Computed values

the aqueous cleavage of the Si-O bond of Si(OH)2-O in the ring Si(OH)2O(SiH2O) (a cluster model of strained SiO2) by H3PO4 (3 further explicit waters, etchant at 1 mol/L, an alternative to the lowest path found, associative path) was studied in r²SCAN-D4/SMD//B3LYP-D4 (remark: this method missed its lab check), where its effective activation Gibbs energy at 25 °C (maximum rise above the lowest preceding minimum, reactants included) equals 34.5 kJ/mol.